Simulation summary

| compound | space group | lab value | theory | remark | result |
|---|---|---|---|---|---|
| Sc2WO5 | Pnnm | - | DFT (r2SCAN) | - | V/N 12.7 Å^3/atom |
| Co3O5Te | P-1 | - | r2SCAN+U+rVV10 | - | magnetic moment 0.08 μ_B/atom |
| reidite (ZrSiO4) | I41/a | density = 5.16 g/cm³ (reidite, scheelite type) | DFT (r2SCAN) | - | volumetric mass density 5.15 g/cm³; energy above the convex hull of competing phases 69 meV/atom; energy of cohesion 6.97 eV atom⁻¹ |
| FeZnBaF7 | P21/c | - | r2SCAN+U | - | modulus of rigidity (G) 30 GPa; Young modulus 77 GPa |
| Cu2Ca2Si | C2/c | - | the RPA on a reaction (on r2SCAN's orbitals, with some energies from r2SCAN) | from its rivals | energy released by reactive uptake of N2 in the random-phase approximation 4.28 eV per molecule |
| CrB-type vanadium monoboride | - | formation enthalpy = -138.49 kJ/mol, or -0.71768 eV/atom (298 K) | DFT (r2SCAN) | - | ΔH_f -0.92 eV atom⁻¹ |
| V5Mg11O16 | R-3m | - | r2SCAN+U | - | volumetric mass density 4.23 g/cm³; energy above the convex hull of competing phases 2 meV/atom |
| SiTeSe | P21/c | - | r2SCAN+rVV10 | - | ΔH_f -0.27 eV atom⁻¹ |